{"formula": "(11-20)-oriented rhombohedral Li2NbBiO6 surface", "sg": "No. 148", "case": "7.8 Å slab", "xc": "DFT (r2SCAN)", "electron affinity χ [eV]": 5.81}